Simulation summary

Q: What does r2SCAN linear response give for ilmenite-type MnNiO₃ in R3̄, no. 148 (transition: Curie)?
A: The spin-wave stiffness D from linear response is 928 meV Å².

Task: estimate the r²SCAN result for OsCaBH in P4/nmm, no. 129.
Answer: enthalpy of formation -0.45 eV/atom

Q: What does GGA-PBE give for germanium?
A: The enthalpy of formation is 0.00 eV/atom.

Task: estimate the r2SCAN+U result for Pb8BeMn8O11(BO3)7 in P1.
Answer: shear modulus G 34 GPa and Young's modulus 87 GPa

Task: estimate the GGA-PBE result for Zr₂S₃ in P6₃22, no. 182.
Answer: enthalpy of formation -1.61 eV/atom

Q: What does vdW-DF2 give for SnPtI₆ in R3, no. 146?
A: The cell volume per atom is 43.1 Å³/atom.

Q: What does r²SCAN give for TbCuSi in P63/mmc?
A: The enthalpy of formation is -0.74 eV/atom.

Task: estimate the r2SCAN+U result for FeCoO₂ in I4₁/amd, no. 141.
Answer: crystal density 6.08 g/cm³ and formation energy with respect to competing phases 83 meV atom⁻¹

Task: estimate the r²SCAN result for Hg₅Sr₄O₈I₂ in C2/m, no. 12.
Answer: crystal density 6.92 g/cm³, formation energy with respect to competing phases 55 meV atom⁻¹ and cohesive energy per atom 3.39 eV/atom

Task: estimate the r²SCAN result for calcium magnesium nitride in P3̄m1, no. 164.
Answer: total magnetic moment per atom 0.00 Bohr magnetons per atom

Task: estimate the r²SCAN result for GaFe₂CrGe₂ in Cmmm, no. 65.
Answer: cell volume per atom 15.2 Å³/atom

Q: What does r²SCAN give for YbFe4Ge2 in P42/mnm?
A: The largest atom-resolved magnetic moment is 2.71 Bohr magnetons, the saturation magnetization is 1.12 T, the abs(P(EF)) is 40 % and the energy advantage of parallel spin alignment over the best alternative arrangement is 25 meV per magnetic atom.

Q: What does r²SCAN give for PtFe₆LiN₂ in Immm, no. 71?
A: The calculated bandgap is 0.00 eV.

Task: estimate the r²SCAN result for Cs2ZrSe3 in Cmcm.
Answer: total magnetic moment per atom 0.00 Bohr magnetons per atom

Task: estimate the r2SCANh result for NbHf₂InO₈ in P1, no. 1.
Answer: total magnetic moment per atom 0.00 Bohr magnetons per atom

Task: estimate the vdW-DF-cx result for SbAsP₂Se₆ in P1, no. 1.
Answer: energy of exfoliation 23.8 meV/Å^2